Task: estimate the GGA-PBEsol result for a neutral W-site vacancy (V_W) (site 2 of 2) in TiNb₂WC₂ (Pm) (relative to the pure elements, supercell of 24 atoms).
Answer: E_form 4.7 eV